Calculated properties

Calculations on N_O in low-density a-InGaZnO$_{4}$ (5.24 g/cm³) (O site, first coordination shell in the undefected structure: 2 Ga (1.86, 1.88 Å) + 1 Zn (2.04 Å)) with DD-PBE0 (remark: a learned potential made the glass; not checked against measurements, and a related check on crystals missed; one site in one model) yield a transition level below conduction band (+1/-1) of 1.54 eV and a transition level above valence band (+1/-1) of 2.37 eV.
Calculations on the reaction Sn (second layer) + Si (top layer) → Sn (top layer) + Si (second layer) (direct exchange between the top two layers; the two bonded atoms swap places directly, with no adatom or vacancy to help) on Cl-covered Si(001)-2×1, strained by −3.0% in its plane (surface supercell of 2.22 nm²) with r2SCAN+rVV10 (remark: not checked against measurements) yield an activation barrier of 2.43 eV, a reverse barrier of 2.53 eV and an overall barrier (largest rise from any state to a later one) of 2.43 eV.
With PBEsol, we obtain for aluminium (space group Fm$\bar{3}$m) (stretched along [111] with all other stress components relaxed to a constant 4 GPa hydrostatic pressure, stress and strain in excess of their hydrostatic values) (remark: past the first instability in r2SCAN) a true tensile stress (at 17.5% tensile strain) of 13.2 GPa, a true tensile stress (at 20% tensile strain) of 14.1 GPa, a true tensile stress (at 22.5% tensile strain) of 14.7 GPa, a true tensile stress (at 25% tensile strain) of 15.1 GPa, a true tensile stress (at 27.5% tensile strain) of 15.5 GPa and a true tensile stress (at 30% tensile strain) of 15.7 GPa.
Calculations on the reaction CCO* → CO* + C* on Ir(111) precovered with 3.9 CO per nm² (A = 1.03 nm²) with optB88-vdW//rev-vdW-DF2 (remark: the same calculation in rev-vdW-DF2 missed its lab check on clean surfaces' barriers) yield an activation barrier from the adsorbed reactant of 0.71 eV, a reverse activation barrier from the separately adsorbed products of 1.19 eV and an energy of the transition state less that on the clean surface, both relative to the gas of 0.34 eV.
Calculations on the reaction Ti(acac)* + 3 F* → Ti vacancy + TiF3(acac)(g) at a top Ti atom (originally bonded to 4 O and 2 F) on fluorinated anatase TiO$_{2}$ (101) slab with 10.3 F atoms per square nanometre (cell area 1.16 nm²) with HSE06-D3(BJ)//r2SCAN+rVV10 (remark: not checked against measurements) yield a desorption energy of the etch product of 3.84 eV.
Calculations on the gas-phase reaction HfCl3(NEtMe) → HfCl3(NHMe) + C2H4 with transition-state theory on ωB97M-V//PBE0-D3(BJ) (remark: not checked against measurements) yield a log10 of the high-pressure rate constant in s⁻¹ (200 °C) of -23.3, a log10 of the high-pressure rate constant in s⁻¹ (300 °C) of -16.9 and a log10 of the high-pressure rate constant in s⁻¹ (400 °C) of -12.4.
With DD-r2SCAN, we obtain for Sc on Hf's site in monoclinic HfO2 (space group P21/c) (net spin 1 μB at charge 0 and 0 μB at charge -1) (remark: the same atoms are lower as another defect; the host also self-traps holes; such values missed their lab check) a vertical photoionization energy (hole release from charge 0) of 2.44 eV.
Calculations on two H sitting in one O vacancy of amorphous In-Ga-Zn oxide having In:Ga:Zn = 5:1:6 with r2SCAN (remark: a learned potential made the glass; not checked against measurements; the RPA puts such levels lower in energy; some of its traps are shallow in r2SCAN, and may ionise in a larger cell) yield a standard deviation over sites of the transition level (+2/0) of 0.20 eV and a standard deviation over sites of the transition level (+2/0, after any downhill hop at each charge) of 0.25 eV.